[DD-r²SCAN] 4H-SiC (No. 186), O–vacancy defect pair (O_C–V_C), hk configuration on C sites, total magnetic moment 0 μ_B for q = +2 and 1 μ_B for q = +1 (remark: such values missed their lab check): emission FWHM at 0 K for electron capture in charge state +2 = 0.41 eV, emission bandwidth at 0 K for hole capture by a center of charge +1 = 0.39 eV